First-principles data

PBEsol run on PbHg3ZnTe5 in R3m finished: mean atomic volume = 35.2 Å3/atom